Calculations on WI$_2$ (tungsten(II) iodide) (Cmce) with r2SCAN+rVV10//rev-vdW-DF2 (remark: not checked against measurements) yield a harmonic enthalpy of formation at 298 K (from solid W and I2 gas at 1 bar) of -0.476 eV/atom.
With r2SCAN+rVV10, we obtain for wurtzite ZnO with Se on 4.17% of the anion sites (stress-free, Zn48O46Se2 cell) (remark: not checked against measurements) an electromechanical coupling kt² of 7.9 %.